Calculated properties

Hf3Te5 in No. 147 | r2SCAN+rVV10 | total magnetic moment per atom 0.00 μB/atom
Ti2RuCu2 in No. 139 | DFT (LDA) | bulk modulus K 204 GPa
SrCa2In2N4 in No. 15 | DFT-r2SCAN | calculated minimum vertical gap between the valence and conduction bands 1.32 eV
LaVO3 (lanthanum vanadium trioxide) in No. 62 | DFT-r2SCAN | formation energy -3.29 eV/atom